Computed values

InGa₂Al₂P₅ [I-4m2, tetragonal] by DFT-PBEsol (remark: without LO-TO splitting) → highest Γ-point phonon frequency 446 cm-1
RbKPb₂As₂ [P3m1, trigonal] by DFT-PBEsol → lowest q = 0 optical phonon frequency ν_opt (minus sign if imaginary) 27.48 cm-1
ScCu₂O₄ [I4₁/a, tetragonal], fixed GdCu₂O₄ cell by PBEsol+SOC → D(E) averaged from about 0.4 eV below to about 0.4 eV above E_F 0.432 states/eV per atom, largest single-site spin moment (m_max) 0.200 μ_B, maximum absolute local orbital moment 0.008 μ_B
Ag3Pd5 [Imm2] by vdW-DF3-opt2 → D(E) averaged from about 0.2 eV below to about 0.2 eV above E_F 0.911 states/eV per atom